Task: estimate the r2SCAN result for ZrZnSr₂S₅ (space group Cmc2₁) (T = 300 K).
Answer: a-axis lattice thermal conductivity of a single 100 nm grain 2.0 W/mK, phonon thermal conductivity in the b direction inside one 100 nm grain 0.64 W/mK and κL ∥ c (within one 100 nm grain) 0.69 W/mK

Task: estimate the r2SCAN+rVV10 result for Y₃K₄SbSe₈ (space group R3̄m) (T = 300 K).
Answer: a-axis lattice thermal conductivity of a single 100 nm grain 2.4 W/mK, phonon thermal conductivity in the b direction inside one 100 nm grain 2.4 W/mK and κL ∥ c (within one 100 nm grain) 1.5 W/mK

Q: What does r2SCAN give for CrMn₂Se₃S (space group Cm) (T = 300 K) (remark: metallic, and in good metals electrons carry most of the heat; the lattice part leaves out scattering by electrons, so may be too high)?
A: The a-axis lattice thermal conductivity of a single 100 nm grain is 1.2 W/mK, the phonon thermal conductivity in the b direction inside one 100 nm grain is 2.1 W/mK and the κL ∥ c (within one 100 nm grain) is 1.4 W/mK.

Q: What does r2SCAN give for LaGeSbO₆ (space group P312) (T = 300 K)?
A: The a-axis lattice thermal conductivity of a single 100 nm grain is 7.0 W/mK, the phonon thermal conductivity in the b direction inside one 100 nm grain is 7.0 W/mK and the κL ∥ c (within one 100 nm grain) is 5.0 W/mK.

Task: estimate the r2SCAN result for SrHf(BO3)2 (space group R-3) (at 600 K).
Answer: a-axis lattice thermal conductivity of a single 100 nm grain 2.6 W/mK, phonon thermal conductivity in the b direction inside one 100 nm grain 2.6 W/mK and κL ∥ c (within one 100 nm grain) 1.5 W/mK

Task: estimate the r2SCAN result for NbGdO₄ (space group P2/c) (T = 300 K).
Answer: a-axis lattice thermal conductivity of a single 100 nm grain 4.4 W/mK, phonon thermal conductivity in the b direction inside one 100 nm grain 4.0 W/mK and κL ∥ c (within one 100 nm grain) 5.0 W/mK

Q: What does r2SCAN give for Mn₂CaSr₃O₅S₂ (space group I4̄m2) (T = 600 K)?
A: The a-axis lattice thermal conductivity of a single 100 nm grain is 2.4 W/mK, the phonon thermal conductivity in the b direction inside one 100 nm grain is 2.4 W/mK and the κL ∥ c (within one 100 nm grain) is 0.78 W/mK.

Task: estimate the r2SCAN+rVV10 result for ordered CrSe₁.₅S₀.₅ (space group P3m1) (T = 600 K).
Answer: a-axis lattice thermal conductivity of a single 100 nm grain 12 W/mK, phonon thermal conductivity in the b direction inside one 100 nm grain 12 W/mK and κL ∥ c (within one 100 nm grain) 0.38 W/mK

Task: estimate the r2SCAN+rVV10 result for ScLaSe₃ (space group Pnma) (T = 600 K).
Answer: a-axis lattice thermal conductivity of a single 100 nm grain 0.69 W/mK, phonon thermal conductivity in the b direction inside one 100 nm grain 1.2 W/mK and κL ∥ c (within one 100 nm grain) 0.68 W/mK

Q: What does r2SCAN+U give for NbFeO₄ (space group C2/m) (T = 600 K)?
A: The a-axis lattice thermal conductivity of a single 100 nm grain is 2.9 W/mK, the phonon thermal conductivity in the b direction inside one 100 nm grain is 4.6 W/mK and the κL ∥ c (within one 100 nm grain) is 2.9 W/mK.

Q: What does r2SCAN+U give for orthorhombic perovskite FeSmO₃ (T = 600 K)?
A: The a-axis lattice thermal conductivity of a single 100 nm grain is 2.4 W/mK, the phonon thermal conductivity in the b direction inside one 100 nm grain is 2.7 W/mK and the κL ∥ c (within one 100 nm grain) is 2.5 W/mK.

Task: estimate the r2SCAN result for AgGeSbO₅ (space group C2/c) (T = 300 K).
Answer: a-axis lattice thermal conductivity of a single 100 nm grain 2.5 W/mK, phonon thermal conductivity in the b direction inside one 100 nm grain 2.0 W/mK and κL ∥ c (within one 100 nm grain) 2.3 W/mK